First-principles data

We ran HISS + transition-state theory with a kT/h prefactor on a Ga dangling bond with two As and one O back-bond near the Al2O3/cation-terminated In0.5Ga0.5As(001) interface (0.5 Å into the In0.5Ga0.5As from interface 2, the lower cation-terminated (001) face of In0.5Ga0.5As against Al2O3, total charge 0, reaction: Ga-H → bare Ga + H in a nearby bond) (remark: one path at one site in one model; the bonds that change differ from those named; not checked against measurements) and found that its log10(kf/s⁻¹) with zero-point energy correction at 125 °C is -3.8 and its log10(kf/s⁻¹) with zero-point energy correction at 400 °C is 3.2. When the gas-phase reaction Ga(CF3)3 → Ga(CF3)2 + CF3 is calculated with ωB97M(2)//PBE0-D3(BJ) (remark: not checked against measurements), the bond-breaking enthalpy at 298 K is 292.2 kJ/mol. We ran r²SCAN on wurtzite-structure AlN with 12.5% cation-site occupancy by hafnium and 4.17% charge-compensating metal-site vacancies (zero pressure, one Al40Hf6N48 SQS) and found that its ε⊥(0) relative to c at fixed strain is 8.53 and its εzz (static, z ∥ c) at constant strain is 12.77. When niobium incorporated on the indium sublattice (Nb_In) in ZnInGaO4 (IGZO) (R3m, no. 160) is calculated with r2SCAN with HSE06 band edges + a polaron self-interaction correction (remark: such peaks were too low in GaN), the emission peak energy for radiative hole capture in charge state +1 is 1.75 eV. When Zn substituted at the Ta position in non-crystalline Ta4N5 (avg. over sites) is calculated with r²SCAN (remark: a learned potential made the glass), the Bader charge of Zn is 0.88 e, the VB(Zn) is 11.4 Å^3, the local moment on the Zn atom is 0.0 μ_B and the nearest-neighbour distance from Zn is 1.97 Å. When a surface Ir atom (bonded to O and 9 Ir, and to Ge of the adsorbate; 1.2 Å below the adsorbate-free surface's top heavy atom; one of 3 alike) beside reacted GeCl4 (split into ClGe (on Ir) and 3 × Cl (on Ir)) on Ir(111) with one fcc-bound O atom per four top-layer Ir atoms (2×2 periodicity) (surface coverage 0.98 nm⁻²) is calculated with RPBE ΔSCF on r2SCAN+rVV10 geometries (remark: its lab check passed, but had no case like this; other products may be lower), the Ir 4f7/2 binding energy (referenced to the Fermi level, calibrated to one measured line) is 60.68 eV and the binding energy offset of the iridium 4f7/2 photoemission peak from the substrate's own peak is -0.12 eV. When a shorted capacitor of polar (Pca21) Hf0.5Zr0.5O2 (001) between Mo(110) electrodes (8 cation planes thick, ordered alloy, bcc Mo strained to fit the film, abrupt single-domain model, polarization counted from cubic fluorite, with 1/2 H added for each outermost cation at its top interface) is calculated with LDA on r2SCAN+rVV10 geometries (remark: not checked against measurements; such voltages were far off in lab checks, mostly with the wrong sign), the internal bias voltage at zero displacement field (top minus bottom electron barrier height) is 0.13 V. We ran B2GP-PLYP-D3(BJ)//ωB97X-D3(BJ) on the gas-phase reaction e + MoOF3 → MoOF2 + F⁺ + 2e (remark: not checked against measurements) and found that its thermochemical threshold at 0 K is 22.04 eV. We ran transition-state theory on PBE0-D3(BJ) on the gas-phase reaction Zn(NEtMe)2 → ZnH(NEtMe) + MeN=CHMe (remark: not checked against measurements) and found that its base-10 logarithm of the high-pressure limiting rate constant (in s⁻¹) at 200 °C is -5.7, its base-10 logarithm of the high-pressure limiting rate constant (in s⁻¹) at 300 °C is -2.3 and its base-10 logarithm of the high-pressure limiting rate constant (in s⁻¹) at 400 °C is 0.0. We ran scalar-relativistic r2SCAN on the sodium–cadmium neutral-atom pair in isolation (lowest electronic state found, relative to the separated-atom limit) (remark: not checked against measurements) and found that its pair potential V(r) at r = 0.5 Å is 1034.0 eV, its pair potential V(r) at r = 0.6 Å is 586.5 eV, its pair potential V(r) at r = 0.7 Å is 353.7 eV, its pair potential V(r) at r = 0.8 Å is 224.5 eV, its pair potential V(r) at r = 0.9 Å is 147.0 eV and its pair potential V(r) at r = 1 Å is 95.93 eV. When a single vacancy (v_C) in cubic diamond (carbon) (net spin moment: 0 μB for charge 0, 1 μB for charge -1, metastable defect configuration for charge -1) is calculated with r²SCAN (remark: the spin is unsure; may be a broken-symmetry spin state; such energies were too low in their lab check), the vertical luminescence energy for conduction-band electron capture, initial defect charge 0 is 2.16 eV, the E_abs for electron photoemission to the conduction band from q = -1 (vertical) is 2.37 eV, the vertical emission energy for radiative capture of a hole by the defect in charge state -1 is 1.99 eV and the vertical photoionisation energy for hole release from charge state 0 is 2.19 eV. We ran LDA on 4L-WSe2 with the stacking sequence AbA-CaC-AbA-BaB (site letters run upward through the stack, cations lowercase and anions uppercase) (remark: not checked against measurements) and found that its valence band edge referenced to the upper vacuum level is -5.106 eV and its CB edge position vs. top vacuum level is -4.096 eV.